At the RPBE//rev-vdW-DF2 level, SiHOH* → SiOH* + H* on Ru(101̄1) shows an activation barrier from the adsorbed reactant of 0.02 eV.

According to r2SCAN+rVV10//rev-vdW-DF2, the reaction Mo((CH3)3CN)* → Mo* + (CH3)3CN* on Mo(110) (remark: the same calculation in rev-vdW-DF2 missed its lab check; a bond is so stretched that an adsorbate may be little more than its pieces; a ligand is bound by another atom than usual; the saddle has no imaginary mode on a rigid slab; the barrier may be far too high, as the path may not begin at the reactant's lowest pose) has an activation barrier from the adsorbed reactant of 0.57 eV.